First-principles data

crystal  space group  method  total magnetic moment per atom [Bohr magnetons per atom]
In3 Pt1  Immm, No. 71  r²SCAN  0.00